First-principles data

According to r2SCAN meta-GGA, monoclinic KYW (absolute temperature 600 K) has a frequency at 50% cumulative lattice thermal conductivity of 58 cm-1 and a frequency at 90% cumulative lattice thermal conductivity of 430 cm-1.

According to r2SCAN+rVV10, Y2CaSe4 (Imma) (absolute temperature 600 K) has a lattice contribution to the thermal conductivity of 2.3 W/m·K, an isotope-pure lattice thermal conductivity (LTC) of 2.3 W/m·K, a κ_lat (grain size 100 nm) of 1.7 W/m·K, a thermal diffusivity due to phonons of 1.6 mm²/s, a ρc_v of 1.47 MJ/(m³ K) and a heat-capacity-weighted relative anharmonic linewidth (% of phonon frequency) of 2.3.